First-principles data

[PBEsol on HSE06 geometries] non-crystalline HfO2 layer over a non-crystalline In2O3 underlayer, In vacancy with added 3 H (charge +2; 3.5 Å into the amorphous In2O3 from the interface; nearest its centre are H at 1.0 Å, O at 1.5 Å and H at 1.6 Å) in a stack (remark: atoms' shifts narrowly missed their lab check; one small model of the interface; includes a wider rearrangement of the stack): initial-state In 3d binding-energy shift caused by the defect (one atom 3.2 Å from the defect's centre, the higher in value of 2 sorts there) = 0.27 eV, initial-state In 3d binding-energy shift caused by the defect (one atom 3.4 Å from the defect's centre) = 0.26 eV, initial-state O 1s binding-energy shift caused by the defect (one atom 3.5 Å from the defect's centre) = 2.60 eV, initial-state In 3d binding-energy shift caused by the defect (one atom 3.5 Å from the defect's centre, the lower in value of 2 sorts there) = -0.11 eV, initial-state In 3d binding-energy shift caused by the defect (one atom 3.5 Å from the defect's centre, the higher in value of 2 sorts there) = 0.29 eV, initial-state In 3d binding-energy shift caused by the defect (one atom 3.6 Å from the defect's centre) = 0.26 eV
[PBEsol on HSE06 geometries] non-crystalline SiO2 layer over a non-crystalline InGaZnO4 underlayer, O vacancy with added Cl (charge +1; 1.5 Å into the amorphous InGaZnO4 from the interface; nearest its centre are Cl at 0.0 Å, In at 2.6 Å and In at 2.6 Å) in a stack (remark: atoms' shifts narrowly missed their lab check; one small model of the interface): initial-state In 3d binding-energy shift caused by the defect (one atom 2.6 Å from the defect's centre, the lower in value of 2 sorts there) = 0.77 eV, initial-state In 3d binding-energy shift caused by the defect (one atom 2.6 Å from the defect's centre, the higher in value of 2 sorts there) = 0.84 eV, initial-state In 3d binding-energy shift caused by the defect (one atom 2.7 Å from the defect's centre) = 0.44 eV, initial-state O 1s binding-energy shift caused by the defect (one atom 2.8 Å from the defect's centre) = 0.80 eV, initial-state Zn 2p binding-energy shift caused by the defect (one atom 2.9 Å from the defect's centre) = 0.23 eV, initial-state O 1s binding-energy shift caused by the defect (one atom 3.0 Å from the defect's centre, the lower in value of 2 sorts there) = 0.26 eV